Calculated properties

Formula  Space group  Theory  Result  experiment
La$_{2}$ScAl$_{2}$  P4/mbm  r2SCAN  permittivity at 633 nm (ε1) -0.58; permittivity at 633 nm (ε2) 15  -
Zr$_{6}$CN$_{3}$  R3  r2SCAN  elastic constant (C15) 7.4 GPa  -
C$_{30}$H$_{26}$N$_{12}$S$_{2}$  P$\bar{1}$  r2SCAN+rVV10  electrons per atom (filled shells, C 2p) 2.6; band centre from the valence band top (filled shells, C 2p) -5.42 eV; electrons per atom (filled shells, H 1s) 0.7; band centre from the valence band top (filled shells, H 1s) -6.00 eV; electrons per atom (filled shells, N 2p) 3.5; band centre from the valence band top (filled shells, N 2p) -5.31 eV  -
Fe6OF11  Cm  r2SCAN+U  other spins edge below the valence band top 0.03 eV; other spins edge above the conduction band bottom 1.70 eV  -
Rb$_{2}$Ag$_{2}$HgCl$_{6}$  R$\bar{3}$m  r2SCAN+rVV10  distance to the next valence band 0.00 eV  -
Rb  I4/mmm  r2SCAN  plasma frequency 3.82 eV; rms Fermi velocity 7.87 ×10⁵ m/s; resistivity times mean free path 26.4 ×10⁻¹⁶ Ω m²  Rb (Im-3m): plasma energy = 3.65 eV (from optical plasma edge, core polarisation neglected)
La3CoC4  C2/m  r2SCAN  bulk modulus 99 GPa  -
Ba$_{3}$In$_{2}$Sn$_{9}$  Immm  r2SCAN  states at Fermi level with spin-orbit coupling 0.38 per eV per atom  -
La$_{3}$Ni$_{2}$Al$_{2}$  Pbcm  r2SCAN  electrons per atom (filled shells, Al 3p) 2.2; band centre from the Fermi level (filled shells, Al 3p) -1.80 eV  -
Li$_{5}$MoBr$_{8}$  Cmmm  r2SCAN+U  largest spin moment within a sphere 2.34 μB  -
PbV$_{2}$(P$_{2}$O$_{7}$)$_{2}$  P$\bar{1}$  HSE06  sizes of the largest moments within atomic spheres (V) 1.54 μB  -
TlInPaCl$_{6}$  P$\bar{3}$1c  r2SCAN+rVV10  nearest neighbours (Pa–Cl) 2.65 Å; nearest neighbours (In–Cl) 3.15 Å; nearest neighbours (Tl–Cl) 3.17 Å  -